Computed values

the study of adsorption in HSE06 (starting from r2SCAN's structures) run on Ti3Nb2Mo (P21/m), (10-1) surface finished: E_ads(Cl) from HSE06 = -2.724 eV
the study of adsorption in HSE06 (starting from r2SCAN's structures) run on La3Nb2N6 (I4/mmm), (001) surface finished: E_ads(Cl) from HSE06 = -2.62 eV
the study of adsorption in HSE06 (starting from r2SCAN's structures) run on Mg5Ga2 (Ibam), (112) surface finished: E_ads(Cl) from HSE06 = -2.162 eV
the study of adsorption in HSE06 (starting from r2SCAN's structures) run on Ti3NbGe2C2 (P3m1), (10-10) surface (remark: on one of two sides that nearly tie) finished: E_ads(Cl) from HSE06 = -1.713 eV
the study of adsorption in HSE06 (starting from r2SCAN's structures) run on Mg2Ga (P-62c), (10-10) surface finished: E_ads(Cl) from HSE06 = -2.102 eV
the study of adsorption in HSE06 (starting from r2SCAN's structures) run on LiMg6Ga (Amm2), (100) surface (remark: on one of two sides that nearly tie) finished: E_ads(Cl) from HSE06 = -1.963 eV
the study of adsorption in HSE06 (starting from r2SCAN+rVV10's structures) run on AuAsTe (C2/m), (100) surface finished: E_ads(Cl) from HSE06 = 0.76 eV
the study of adsorption in HSE06 (starting from r2SCAN's structures) run on MgCuGa (Amm2), (001) surface (remark: on one of two sides that nearly tie) finished: E_ads(Cl) from HSE06 = -1.562 eV
the study of adsorption in HSE06 (starting from r2SCAN's structures) run on Rh2ZrGa (I4/mmm), (112) surface finished: E_ads(Cl) from HSE06 = -1.65 eV, HSE06 adsorption energy of CO = -1.59 eV, HSE06-calculated ΔE_Cl* − ΔE_CO* = -0.06 eV
the study of adsorption in HSE06 (starting from r2SCAN's structures) run on YCu5Al7 (Imm2), (001) surface finished: E_ads(Cl) from HSE06 = -1.713 eV
the study of adsorption in HSE06 (starting from r2SCAN's structures) run on Ti5Si3C (P63/mcm), (11-22) surface finished: E_ads(Cl) from HSE06 = -2.649 eV
the study of adsorption in HSE06 (starting from r2SCAN's structures) run on Ti4Zn3Al (Pmmm), (112) surface finished: E_ads(Cl) from HSE06 = -2.225 eV
the study of adsorption in HSE06 (starting from r2SCAN's structures) run on ZrMo2Al4 (I4/mmm), (101) surface finished: E_ads(Cl) from HSE06 = -1.385 eV
the study of adsorption in HSE06 (starting from r2SCAN's structures) run on Cu4ZnAl5 (P-3m1), (11-20) surface finished: E_ads(Cl) from HSE06 = -1.29 eV
the study of adsorption in HSE06 (starting from r2SCAN's structures) run on Ni4GeB (C2/c), (010) surface finished: E_ads(Cl) from HSE06 = -1.026 eV